Computed values

Ba2NbSnO6 in P4/mmm, tetragonal, (001) plane strained biaxially by +1.5%, remaining dimensions unchanged by revPBE -> density of states within about 0.2 eV of the Fermi level 0.104 states/eV per atom
K2Ca2AsBi in P4mm by GGA-PBEsol -> lowest optical phonon at the zone centre (negative if imaginary) 43.80 cm⁻¹
ordered Mg0.2Cd0.4Zn0.4Te in Imm2, orthorhombic by rSCAN -> hole mass (harmonic mean over directions) 0.265 m_e
Ta2Nb2ZrMoN6 in P-6, hexagonal by DFT-LDA -> density of states within about 0.4 eV of the Fermi level 0.136 states/eV per atom
niobium monophosphide (NbP) in P-6m2, hexagonal by GGA-PBE -> density of states within about 0.2 eV of the Fermi level 0.277 states/eV per atom
TiMo in Cmmm by optB88-vdW -> lowest optical phonon at the zone centre (negative if imaginary) 169.7 cm⁻¹
PtNiSi in P3m1, trigonal by DFT-LDA -> density of states within about 0.2 eV of the Fermi level 0.398 states/eV per atom
Cs2CuAlI6 in Fm-3m, cubic by GGA-PBE -> volume 38.2 Å³ per atom